transition-state theory on r2SCAN+rVV10 run on methylated amorphous SiO2 (a model of SiOCH), with 2.8 Si-CH3 and 1.4 OH per nm², reaction C3H9Si* + H2O → C3H10OSi + H* at a full inhibitor layer of (dimethylamino)trimethylsilane (bound by SiMe3(NMe2) + H* → SiC3H9* + C2H7N; 0.7 per nm²), 1.45 nm² cell, gas at 10 Pa (remark: this method missed its lab check on layers' densities and losses; one patch of a glass that a learned potential made; the slab may have a lower form) finished: lg(r_net / s⁻¹) per site, competing pathways excluded, T = 150 °C = -13.8, lg(r_net / s⁻¹) per site, competing pathways excluded, T = 250 °C = -11.2, lg(r_net / s⁻¹) per site, competing pathways excluded, T = 350 °C = -9.4, lg(r_net / s⁻¹) per site, competing pathways excluded, T = 450 °C = -8.1